DFT results

Formula; Case; Functional; Remark; Solute segregation energy to the lowest-energy site from a substitutional site in bulk Ir (negative if bound) [eV]
titanium at the Σ9 (221)[1-10] symmetric tilt grain boundary in fcc iridium; 1 solute atom per 0.89 nm²; RPBE; the same calculation in r2SCAN missed its lab check; -0.21